Crystal & Case & Method & Remark & ¹¹⁵In nuclear quadrupole coupling constant (C_Q) [MHz] \\
\hline
amorphous InGaZnO4 & In atom (bonded to 4 O; to 5 O without the defect; 2.52 Å from the defect) at an O vacancy (charge +2; the missing O was bonded to 3 In and 1 Ga; nearest metals Ga at 2.1 Å, In at 2.3 Å, In at 2.4 Å, In at 2.5 Å and Zn at 3.1 Å) & LAK on r²SCAN geometries & such values missed their lab check, which had only other elements; a learned potential made the glass; includes a lasting rearrangement of the glass & 303 \\